DFT results

crystal & space group & system & functional & net moment [μB/atom] \\
\hline
AuCo$_{5}$Sn$_{6}$ & P$\bar{3}$m1, trigonal & - & LDA & 0.0 \\
Nb$_{3}$Co$_{3}$Pt$_{2}$ & Pmm2, orthorhombic & - & PBEsol & 0.4 \\
HfFePd$_{6}$ & P4/mmm, tetragonal & (001)-plane biaxial strain: -0.8% & rMS-RPBEl & 0.6 \\
CeRhNiSnSb & P4/nmm, tetragonal & - & PBEsol+SOC & 0.1 \\